MnFePtNi5 (Immm) | SevenNet-0 (machine-learned potential) | shear modulus (Hill average): 56.21 GPa | Young's modulus (Hill average): 151.7 GPa | Poisson's ratio (Hill average): 0.350 | longitudinal speed of sound in a polycrystal: 4.818 km/s | transverse speed of sound in a polycrystal: 2.317 km/s | elastic Debye temperature: 339.9 K
Ru₂Co₂Ni (R3m) | SevenNet-l3i5 (machine-learned potential) | shear modulus (Hill average): 76.73 GPa | Young's modulus (Hill average): 199.1 GPa | elastic constant C11: 317.5 GPa | elastic constant C12: 139.8 GPa | elastic constant C13: 64.50 GPa | elastic constant C33: 311.3 GPa
PtPd₃GeSi₃ (Pm) | PET-OMat-S (machine-learned potential) | shear modulus (Hill average): 55.04 GPa | Young's modulus (Hill average): 146.3 GPa
ordered Ge₀.₈₇₅Si₀.₁₂₅ (P3m1) | DFT-PBE | shear modulus (Hill average): 45.59 GPa | Young's modulus (Hill average): 109.6 GPa | elastic constant C11: 127.2 GPa | elastic constant C12: 32.62 GPa | elastic constant C13: 23.42 GPa | elastic constant C33: 137.4 GPa